trigonal Li₉Ir₈Al₁₉ (No. 162)
functional: DFT-r2SCAN
density: 7.11 g/cm³
energy above competing phases: 2 meV/atom
cohesive energy: 4.60 eV/atom
states at Fermi level: 0.28 per eV per atom

orthorhombic Y₄RhSe₃ (No. 65)
functional: DFT-r2SCAN
density: 5.94 g/cm³
energy above competing phases: 33 meV/atom
cohesive energy: 5.41 eV/atom
states at Fermi level: 0.67 per eV per atom

rhombohedral MgNiMn₃O₈ (No. 166)
functional: r2SCAN+U
density: 4.47 g/cm³
energy above competing phases: 43 meV/atom

RuO3 (R-3c)
functional: DFT-r2SCAN
density: 5.65 g/cm³
cohesive energy: 4.48 eV/atom
states at Fermi level: 0.441 per eV per atom

β-Li3PO4 (Pmn21)
functional: DFT-r2SCAN
density: 2.51 g/cm³
energy above competing phases: -151 meV/atom
cohesive energy: 5.02 eV/atom
experiment: density 2.48 g/cm³ (lithiophosphate, X-ray)

monoclinic La₁₅Cu₁₆O₄₅(BO₃) (No. 8)
functional: r2SCAN+U
density: 6.96 g/cm³
energy above competing phases: 60 meV/atom

orthorhombic TlIn₂GaO₅ (No. 62)
functional: DFT-r2SCAN
density: 7.52 g/cm³
cohesive energy: 4.35 eV/atom

monoclinic Mg₁₆Ge₁₆Sb₃₁N (No. 3)
functional: HSEsol
density: 4.67 g/cm³
energy above competing phases: 122 meV/atom